Calculated properties

| formula | system | functional | remark | result |
|---|---|---|---|---|
| amorphous SiOₓ with x = 1.5 (modelled as Si44O66) | one He atom | transition-state theory on PBE0-D3(BJ) on r2SCAN+rVV10 geometries | not checked against measurements; the glass is a bond-switching model; uncertain by an order of magnitude or more; a real film may be far more permeable | decadic logarithm of the gas permeability coefficient in mol/(m s Pa), low-concentration limit, 25 °C, median of 5 model cells -16.5; decadic logarithm of the gas permeability coefficient in mol/(m s Pa), low-concentration limit, 200 °C, median of 5 model cells -15.3; decadic logarithm of the gas permeability coefficient in mol/(m s Pa), low-concentration limit, 400 °C, median of 5 model cells -14.6; decadic logarithm of the gas permeability coefficient in mol/(m s Pa), low-concentration limit, 900 °C, median of 5 model cells -13.9 |
| amorphous Hf2Si2O5N2 | one N2 molecule, at one cell's bottleneck, in a ring of 2 Hf, 4 Si, 2 N and 4 O atoms, centred 1.79 Å from the nearest atom of the undisturbed glass, closest contact N to O 2.28 Å | transition-state theory on r2SCAN+rVV10 | not checked against measurements; a learned potential made the glass; for the intact gas, which may also react with the glass; uncertain by an order of magnitude or more; a real film may be far more permeable | log10 of that cell's dilute-gas permeability in mol/(m s Pa) at 25 °C -61.6; log10 of that cell's dilute-gas permeability in mol/(m s Pa) at 200 °C -44.7; log10 of that cell's dilute-gas permeability in mol/(m s Pa) at 400 °C -36.1; log10 of that cell's dilute-gas permeability in mol/(m s Pa) at 900 °C -27.2 |
| amorphous Ta2O5 | one He atom, at one cell's bottleneck, in a ring of 6 Ta and 6 O atoms, centred 1.73 Å from the nearest atom of the undisturbed glass, closest contact He to O 2.09 Å | transition-state theory on r2SCAN+rVV10 | not checked against measurements; a learned potential made the glass; uncertain by an order of magnitude or more; a real film may be far more permeable | log10 of that cell's dilute-gas permeability in mol/(m s Pa) at 25 °C -27.7; log10 of that cell's dilute-gas permeability in mol/(m s Pa) at 200 °C -22.4; log10 of that cell's dilute-gas permeability in mol/(m s Pa) at 400 °C -19.7 |
| Na2Si2O5 (amorphous) | one Ar atom, at one cell's bottleneck, in a ring of 2 Na, 4 Si and 6 O atoms, centred 2.14 Å from the nearest atom of the undisturbed glass, closest contact Ar to O 2.58 Å | transition-state theory on r2SCAN+rVV10 | not checked against measurements; a learned potential made the glass; uncertain by an order of magnitude or more; a real film may be far more permeable | log10 of that cell's dilute-gas permeability in mol/(m s Pa) at 25 °C -42.1; log10 of that cell's dilute-gas permeability in mol/(m s Pa) at 200 °C -31.7; log10 of that cell's dilute-gas permeability in mol/(m s Pa) at 400 °C -26.4 |
| BPSG with an atomic ratio B:P:Si = 3:2:14 (modeled as Si28B6P4O75) | one Cl2 molecule, at one cell's bottleneck, in a ring of 8 Si, 1 B, 2 P and 11 O atoms, centred 1.82 Å from the nearest atom of the undisturbed glass, closest contact Cl to O 2.68 Å | transition-state theory on r2SCAN+rVV10 | not checked against measurements; the glass is a bond-switching model; may hold only below about 10^5 Pa; uncertain by an order of magnitude or more; a real film may be far more permeable | log10 of that cell's dilute-gas permeability in mol/(m s Pa) at 25 °C -34.1 |
| Ga2O3 (amorphous) | one Ne atom, at one cell's bottleneck, in a ring of 5 Ga and 5 O atoms, centred 1.52 Å from the nearest atom of the undisturbed glass, closest contact Ne to O 2.22 Å | transition-state theory on r2SCAN+rVV10 | not checked against measurements; a learned potential made the glass; bonds of the glass change; uncertain by an order of magnitude or more; a real film may be far more permeable | log10 of that cell's dilute-gas permeability in mol/(m s Pa) at 25 °C -53.5; log10 of that cell's dilute-gas permeability in mol/(m s Pa) at 200 °C -39.0; log10 of that cell's dilute-gas permeability in mol/(m s Pa) at 400 °C -31.6 |
| amorphous As2Se3 | one H2 molecule | transition-state theory on rev-vdW-DF2 on r2SCAN+rVV10 geometries | not checked against measurements; a learned potential made the glass; uncertain by an order of magnitude or more; a real film may be far more permeable; in some cells a lower path may be missing, or the top is approximate, as no saddle converged | decadic logarithm of the gas permeability coefficient in mol/(m s Pa), low-concentration limit, 25 °C, median of 5 model cells -21.7; decadic logarithm of the gas permeability coefficient in mol/(m s Pa), low-concentration limit, 200 °C, median of 5 model cells -18.4; decadic logarithm of the gas permeability coefficient in mol/(m s Pa), low-concentration limit, 400 °C, median of 5 model cells -16.8 |
| GeSe2 (amorphous) | one CO molecule, at one cell's bottleneck, centred 2.36 Å from the nearest atom of the undisturbed glass, closest contact O to Se 3.06 Å | transition-state theory on r2SCAN+rVV10 | not checked against measurements; a learned potential made the glass; one of the path's saddles is unconfirmed, so the barrier may be too low; uncertain by an order of magnitude or more; a real film may be far more permeable | log10 of that cell's dilute-gas permeability in mol/(m s Pa) at 25 °C -24.3; log10 of that cell's dilute-gas permeability in mol/(m s Pa) at 200 °C -20.8; log10 of that cell's dilute-gas permeability in mol/(m s Pa) at 400 °C -19.0 |
| GeS2 (amorphous) | one NH3 molecule, at one cell's bottleneck, in a ring of 11 Ge and 11 S atoms, centred 2.4 Å from the nearest atom of the undisturbed glass, closest contact H to S 2.24 Å | transition-state theory on r2SCAN+rVV10 | not checked against measurements; a learned potential made the glass; the barrier is only a lower bound for its path; a lower path may be missing; uncertain by an order of magnitude or more; a real film may be far more permeable | log10 of that cell's dilute-gas permeability in mol/(m s Pa) at 200 °C -19.4; log10 of that cell's dilute-gas permeability in mol/(m s Pa) at 400 °C -17.8 |
| TiSi2O6 (amorphous) | one CH4 molecule, at one cell's bottleneck, in a ring of 2 Ti, 5 Si and 7 O atoms, centred 1.8 Å from the nearest atom of the undisturbed glass, closest contact H to O 1.99 Å | transition-state theory on r2SCAN+rVV10 | not checked against measurements; a learned potential made the glass; bonds of the glass change; a lower path may be missing; uncertain by an order of magnitude or more; a real film may be far more permeable | log10 of that cell's dilute-gas permeability in mol/(m s Pa) at 25 °C -40.9; log10 of that cell's dilute-gas permeability in mol/(m s Pa) at 200 °C -31.4; log10 of that cell's dilute-gas permeability in mol/(m s Pa) at 400 °C -26.5; log10 of that cell's dilute-gas permeability in mol/(m s Pa) at 900 °C -21.4 |
| Si30B8O72 model of borosilicate glass with four B for every 15 Si | one H2O molecule, at one cell's bottleneck, centred 2.09 Å from the nearest atom of the undisturbed glass, closest contact H to O 1.78 Å | transition-state theory on r2SCAN+rVV10 | not checked against measurements; the glass is a bond-switching model; what the saddle joins is unconfirmed; the barrier is only a lower bound for its path; a lower path may be missing; uncertain by an order of magnitude or more; a real film may be far more permeable | log10 of that cell's dilute-gas permeability in mol/(m s Pa) at 200 °C -18.4; log10 of that cell's dilute-gas permeability in mol/(m s Pa) at 400 °C -17.7; log10 of that cell's dilute-gas permeability in mol/(m s Pa) at 900 °C -16.8 |